DFT results

r²SCAN on HSE06 geometries predicts that a nearest-neighbor Li_Ga–Sn_Ga pair in wurtzite gallium mononitride (P63mc, no. 186) (charge 0, spin 1/2, about C1 symmetry, nucleus: Ga with 4 N at 1.93 to 1.95 Å, 1.94 Å from the atom with the most spin) (remark: the isotropic part lacks core polarization; in a test radical the isotropic part was over 25% off the all-electron value) has an A_iso(⁶⁹Ga) of -102 MHz and a ⁶⁹Ga anisotropic hyperfine parameter b (A∥ = a + 2b) of -0.74 MHz.